formula; symmetry; theory; stiffness matrix element C44 [GPa]; polycrystalline Poisson's ratio ν (Hill average); vL (polycrystal) [km/s]; shear sound speed (polycrystalline) [km/s]; Debye temperature derived from elastic moduli [K]
ScGaAs2; No. 166; PET-MAD-S 1.6 (machine-learned potential); 17.56; 0.377; 4.659; 2.068; 256.7